Ba3Ti2O6 (barium titanium oxide) [I4/mmm]
functional: PBEsol
ΔHf: -2.94 eV per atom

intermetallic NbPt6Sn [P4/mmm], neutral platinum-on-tin antisite (Pt_Sn), 32-atom simulation cell
functional: r²SCAN+D3(BJ)-ATM
electronic DOS in a window of about ±0.4 eV centered on the Fermi energy: 0.508 states/eV per atom

CuZnF5 (copper zinc fluoride) [C2/c], neutral vacant zinc site (Va_Zn), 28-atom simulation cell
functional: r²SCAN
remark: not the ground state
average nearest-neighbor outward relaxation at the defect site: 0.100 Å
displacement d_max of the most displaced host atom: 0.310 Å

intermetallic MnPd9Au2 [P4/mmm], platinum substitutional on gold (Pt_Au), 1 out of 8
functional: PBEsol
substitution energy: 0.21 eV

LaY3Si4 (lanthanum yttrium silicide) [Amm2]
functional: PBEsol
B0: 86 GPa

CsRbH2Cl4 [I422], (100) surface, 10.7 Å film
functional: SG4
electron affinity (EA): 1.43 eV

B11 TiAu [P4/nmm], Cu substituting for Ti, 1 in 16
functional: r²SCAN+rVV10
electronic DOS in a window of about ±0.4 eV centered on the Fermi energy: 0.641 states/eV per atom

Hf4Ti4C5 (hafnium titanium carbide) [R3m]
functional: PBEsol+DMFT
largest screened d-shell local moment in the paramagnetic phase: 0.091 Bohr magnetons
maximum equal-time d-shell moment: 1.538 Bohr magnetons

MgAl2O4 [Cmcm], Ti substituting for Mg, 1 in 6
functional: PBEsol
substitution energy: 2.40 eV

NaZn2GaO4 (sodium zinc gallium oxide) [I-42m]
functional: HSE06
directionally averaged hole effective mass (harmonic mean): 0.872 m0

intermetallic DyCuSn [P63mc]
functional: v2-sregTM
magnetic moment per atom: 1.63 μ_B/atom

Sn2ZrF8 [C2/m]
functional: HSE06
calculated min. direct gap: 5.095 eV
directionally averaged hole effective mass (harmonic mean): 1.045 m0

CO4Ti8 [P-4m2]
functional: PBEsol
electronic DOS in a window of about ±0.4 eV centered on the Fermi energy: 0.647 states/eV per atom

CuSnBiTe3 (copper tin bismuth telluride) [P21/m], (010) slab, film 4.2 angstroms in thickness
functional: r²SCAN
specific surface energy: 0.19 J m-2

(100)-oriented intermetallic Pu2Ni2In surface [P4/mbm], film 14.2 angstroms in thickness
functional: v2-sregTM
remark: not the ground state
work function Φ: 3.08 eV

ordered Ta1.5Nb0.5O5 [Cm], nitrogen substitutional on oxygen (N_O) (site 8 of 8), dopant: N, 10%
functional: r²SCAN
a-axis lattice constant: 7.664 Å
unit-cell parameter b: 7.743 Å
c-axis length: 6.899 Å
average distance from the dopant site to its 2 nearest neighbors: 1.950 Å
volumetric strain based on volume per atom: 1.241 %